DFT results

compound, symmetry, case, theory, result
NbRu₂Fe, #123, "(110) facet, 6.6 Å thick film", mBEEF, DOS near EF (about ±0.2 eV) 0.904 states/eV per atom; spin polarisation of the electronic states near the Fermi level 4.70 %; largest local magnetic moment (spin contribution) 3.244 Bohr magnetons
ordered NbW₀.₅Mo₀.₅, -, "(110)-oriented film, ~9 Å thick, outermost Mo replaced by Cu", PBEsol, average nearest-neighbour interatomic distance 2.653 angstrom; z_max − z_min of the atomic positions 6.576 angstrom; substituent–host nearest-neighbor distance in the film 2.644 angstrom